Formula  Case  Functional  Remark  Surface-normal component of the infrared intensity per cell [km/mol]
α-cristobalite SiO2(101) with 4.9 single silanols per nm²  band of the antisymmetric deformation of CH3 bonded to Si (6 modes per cell) at the reacting site before the step O-SiMe3* + SiH(NMe2)3 → O-SiH(NMe2)2* + SiMe3(NMe2) (earlier: SiMe3(NMe2) binds at O-H and loses NMe2 as HNMe2), 1.6 nm² cell  PBEsol  not checked against measurements  10